HSE06 gives MgZnSn2Se3Te (Cm) (remark: doubtful: the cell and its end members may not have kept one structure) an energy of mixing ΔE_mix (reference states: Mg₂Sn₂Se₃Te and Zn₂Sn₂Se₃Te, both in space group Cm) of 3.313 meV per atom.